scalar-relativistic LDA predicts that the isolated neutral Hf–Hg diatomic system (lowest electronic state found, spin-unrestricted) (remark: unlike r2SCAN's) has a net number of unpaired spins (0.6 Å apart) of 0.00, a net number of unpaired spins (0.7 Å apart) of 0.00, a net number of unpaired spins (1.8 Å apart) of 2 and a net number of unpaired spins (2 Å apart) of 2.